According to GGA-PBE, the (11-20) surface plane of ScAgS<sub>2</sub> (R3m) (3.7 Å thin film) has an ionisation energy of 5.81 eV.

According to HSE, V<sub>O</sub><sup>0</sup> (4-fold site) in a sheet of HAlO<sub>2</sub> (32-atom supercell) (remark: doubtful) has an ionisation energy of 3.79 eV.

According to PBE+D3, the (010) surface of Be3ZnO4 (Amm2) (6.8 Å film) has an ionisation energy of 4.31 eV.

At the HSE level, the (11-20) surface plane of PbCdSeTe (R3m) (6.4 Å thin film) shows an ionisation energy of 5.38 eV.